Calculated properties

## Ge2SbGaTe5 [P3m1], -3% biaxial strain in the (0001) plane
r²SCAN results
remark: doubtful
density of states within about 0.2 eV of the Fermi level: 0.323 states/eV per atom

## FePd9 [#187]
EAM (force field) results
shear modulus (Hill average): 50.38 GPa
Young's modulus (Hill average): 138.6 GPa
elastic constant C11: 276.8 GPa
elastic constant C12: 170.3 GPa
elastic constant C13: 126.9 GPa
elastic constant C33: 278.1 GPa